Calculated properties

1. Sr2Al2SiO7 (No. 4): r2SCAN+rVV10 computed band gap 4.91 eV [experiment: Sr2Al2SiO7 (tetragonal, P-421m): optical gap = 5.72 eV (powder, host absorption edge, undoped, diffuse reflectance)]
2. Al5As3S3 (No. 25): HSE06 computed band gap 2.25 eV